According to r2SCAN, CuGaW2O8 (C2/c) has a Ga NQCC (absolute value) of 9.72 MHz, a highest nuclear quadrupole resonance frequency of gallium of 4.92 MHz, a main component Vzz of the EFG tensor at W of 19.4 ×10²¹ V/m² and a tungsten electric field gradient (EFG) asymmetry parameter of 0.21.